DFT results

With r2SCAN meta-GGA, we obtain for a neutral Ti vacancy in MnTiO3 (space group R3c) (40-atom cell) a total spin moment ms of the cell of 2 μB and a largest local magnetic moment (spin contribution) of 4.424 μB.
With RPBE, we obtain for AlCu(11-20) (space group R-3m, no. 166) (slab thickness = 8.3 Å) (remark: doubtful) an average DOS within approximately ±0.2 eV of the Fermi level of 0.479 states/eV per atom.
With DFT-LDA, we obtain for a sheet of iron(II) iodide (FeI2) (space group P-3m1, no. 164) (N = 2 layers) (remark: not the ground state) an average DOS within approximately ±0.2 eV of the Fermi level of 1.296 states/eV per atom, an electron spin polarization in an energy window around EF of -99.26 % and a largest local magnetic moment (spin contribution) of 3.450 μB.
With PW91, we obtain for Mo2GeSi3(010) (space group Amm2, no. 38) (slab thickness = 9.1 Å) an average DOS within approximately ±0.2 eV of the Fermi level of 0.452 states/eV per atom.